First-principles data

| crystal | theory | remark | activation barrier from the adsorbed reactant [eV] |
|---|---|---|---|
| surface reaction NH$_2$NH_ads → NH$_2$N_ads + H_ads on single-crystal Mo(110) | rev-vdW-DF2 | this method missed its lab check | 1.02 |